Calculated properties

Crystal & Symmetry & Case & Theory & Result \\
\hline
orthorhombic TaW3 & Immm & - & PBEsol & atomic volume 16.1 Å³ per atom \\
Mg2PtCu3 & R-3m & - & r2SCAN & atomic volume 14.6 Å³ per atom \\
monoclinic Zr2Cu2SiGeP2 & P2_1/m & 2/2 SL & PET-OMAD-S (machine-learned potential) & atomic volume 15.0 Å³ per atom \\
monoclinic Ni2PdPtSi2 & P2_1/m & 2/2 SL & mBEEF & density of states N(E) averaged over approximately EF ± 0.4 eV 0.192 states/eV per atom \\
BaSrCa2Ag2 & C2/m & 2 + 2 superlattice & r2SCAN & mean separation ⟨d⟩ between strontium and its 14 closest neighbors 3.789 Å; mean separation ⟨d⟩ between barium and its 14 closest neighbors 3.866 Å \\
PdAuSn8 & P2/c & 2 + 2 superlattice & r2SCAN & atomic volume 24.8 Å³ per atom \\
tetragonal Zr4CoPt & I422 & - & PET-OMat-S (machine-learned potential) & atomic volume 19.5 Å³ per atom \\
monoclinic Ba2CPNBr2 & Cm & - & r2SCAN & median ħω of optical transitions 7.147 eV \\
tetragonal TlKCdO2 & I4mm & - & HSE06 & density 5.765 g/cm³; mean NN distance 2.159 Å; lattice parameter a 4.111 Å; cell parameter along the c axis 13.22 Å; mean separation ⟨d⟩ between thallium and its 5 closest neighbors 2.816 Å \\
monoclinic Cd2Ti4SiC & P2/c & 2/2 SL & r2SCAN & formation energy per atom -0.36 eV/atom \\
monoclinic Hf2ZrTiSi4 & Pm & - & PBEsol & atomic volume 16.3 Å³ per atom \\
Ba2La4FeCo & R3m & 1 + 1 superlattice & WC & density of states N(E) averaged over approximately EF ± 0.4 eV 1.127 states/eV per atom \\